We ran PBEsol on the Pt_Ga defect in ZnInGaO₄ [#160] (ordered structure, charge state -1, off-center Pt) (remark: its small supercell probably lowers the symmetry) and found that its distance from Pt to O (the 5th nearest O among the neighbors of Pt and of its starting site) is 2.58 Å and its stretching force constant between Pt and O (the 5th nearest O among the neighbors of Pt and of its starting site) is 1.1 eV/Å².